Simulation summary

| Formula | Case | Method | Distance between Er and its nearest neighbor S in the -1 charge state [angstrom] | Displacement of Er from the lattice site in charge state -1 [angstrom] |
|---|---|---|---|---|
| CdI2-type HfS<sub>2</sub> | Er replacing Hf (Er<sub>Hf</sub>) | HSE06 hybrid DFT | 2.66 | 0.00 |